Formula, Symmetry, System, Functional, Calculated energy band gap [eV]
ordered Mg0.5Zn0.5CN2, "R-3m, No. 166", 1 + 1 superlattice, DD-RSH-CAM, 5.53
Sr2Pt2Cd, "Immm, No. 71", -, HSE, 0.00